GeSi5N8 (Pm), -1.5% biaxial strain in the (001) plane by DFT (PBEsol) -> longest distance from N to its first shell of neighbours 1.825 Å, strain normal to the (001) plane 1.118 %